DFT results

ZnIn14TcO24 (space group P-1) by DFT-HSE06 → calculated smallest direct gap 2.16 eV